| formula | space group | system | functional | remark | result |
|---|---|---|---|---|---|
| PdCoHfSi2 | I-4m2 | - | PBEsol | - | computed band gap 0.0 eV |
| zircon-type thulium vanadate | - | - | r²SCAN | doubtful | hole mass (harmonic mean over directions) 7.951 m_e |
| YScO3 | Pnma | +4.5% biaxial strain in the (001) plane, other dimensions held | PBE | - | mean electron mass 1.86 m_e |
| Bi4Sb2Te5Se | P3m1 | +3% (0001) biaxial strain, out-of-plane dimension fixed | SevenNet-0+D3(BJ) (machine-learned potential) | - | energy relative to the unstrained cell 14.81 meV/atom; mean in-plane stress, positive in tension 2.190 GPa |